Calculated properties

Mn₃Ni₂₄Si₅ (Pm3̄m, #221) by DFT-r2SCAN => heat of formation -0.32 eV/atom
MgHf3Mo (P4/nmm) by DFT-r2SCAN => heat of formation 0.01 eV/atom
Li₂GeS₃ (Cmc2₁, #36) by DFT-r2SCAN => magnetization M 0.00 Bohr magnetons per atom
VNi₈As₂ (Immm, #71) by DFT-PBEsol => shear elastic modulus 62 GPa, Young modulus 168 GPa
Co₄Pd₁₂S₇ (110) surface (I4̄3m, #217) by DFT-r2SCAN => surface energy σ 0.60 J/m^2
Sn₃SiO₅ (P2/c, #13) by r2SCAN+rVV10 => mean atomic volume 15.4 A^3/atom
CoC (P63/mmc) by r2SCAN+rVV10 => maximum local moment m_max 0.93 μ_B, magnetization 0.78 T, absolute DOS spin polarization at E_F 7 %, energy change from FM to the most stable non-FM ordering 5 meV per magnetic atom
Cu2RuO5 (P2/m) by DFT-HSE06 => heat of formation -0.58 eV/atom